Computed values

amorphous indium gallium zinc oxide with an atomic ratio of In:Ga:Zn = 1:3:6, Ga atom (neighbours O at 1.88, 1.90 and 1.90 Å; H at 2.13 Å; nearest metal Zn at 2.72 Å; 1.7 Å from the defect) with the most spin in its sphere at an O vacancy with one H 2.3 Å away (charge 0; as H on metal; the missing O was bonded to 1 Ga and 2 Zn; the metals nearest to the vacant site are Ga at 1.7 Å, Zn at 1.8 Å, Zn at 2.2 Å, Zn at 2.6 Å and Ga at 3.2 Å); LAK on r2SCAN geometries (remark: not checked against measurements; a learned potential made the glass; the isotropic part lacks core polarization; this form is never the stable one in HSE06); ⁶⁹Ga Fermi-contact hyperfine constant: 2396 MHz; ⁶⁹Ga principal hyperfine coupling (smallest in magnitude): 2325 MHz; ⁶⁹Ga HFC tensor principal value of intermediate magnitude: 2327 MHz; ⁶⁹Ga hyperfine principal value (largest in magnitude): 2535 MHz